HSE06 hybrid DFT run on Ag3 Cl4 Li1 in No. 121 finished: calculated widest band gap in the vicinity of the Fermi level = 3.425 eV, calculated gap between the highest occupied and lowest unoccupied levels = 3.425 eV